DFT results

Na2BiNpSe4 in P2/m was studied in HSE06, where its computed least direct gap equals 1.60 eV.
Tl3Bi2NpSe6 in C2/m was studied in HSE06, where its computed least direct gap equals 1.21 eV.